Simulation summary

PBE0-D3(BJ)//ωB97X-D3(BJ) run on gaseous Zn(allyl)2, name: bis(allyl)zinc (remark: not checked against measurements) finished: vertical ionization energy = 7.72 eV, adiabatic ionization energy = 7.40 eV, adiabatic electron affinity (the anion is rearranged) = 0.14 eV, anion vertical detachment energy (the anion is rearranged) = 0.83 eV
r2SCAN-D4//ωB97X-D3(BJ) run on gaseous SnCl3(StBu), name: (tert-butanethiolato)trichlorotin (remark: not checked against measurements) finished: vertical ionization energy = 9.31 eV, adiabatic ionization energy = 8.91 eV, vertical electron affinity = 0.92 eV, adiabatic electron affinity = 2.17 eV, anion vertical detachment energy = 3.27 eV